r²SCAN gives MgMnW3N5 in #8 a V/N of 10.2 Å³ per atom.

GW (G0W0 from r²SCAN) predicts that BeSiN2 in P41212 has a calculated band gap of 7.32 eV.

r²SCAN gives NiPb in #129 a V/N of 20.8 Å³ per atom.

HSE06 predicts that B4AsP3 in P3m1 has a calculated band gap of 1.60 eV.

GW (G0W0 from r²SCAN) gives Zn8(NH2)3(OH)2F11 in P1 (start: r²SCAN) a calculated band gap of 6.63 eV.

r²SCAN gives La3BiS6 in #11 a V/N of 25.8 Å³ per atom.

r²SCAN gives GaAl(BO3)2 in #148 a calculated band gap of 5.80 eV.

r²SCAN gives Fe2Cu in #12 a density ρ of 8.29 g/cc, an energy relative to competing phases of 29 meV/atom, a cohesive energy of 4.38 eV/atom and a DOS(E_F) of 0.56 per eV per atom.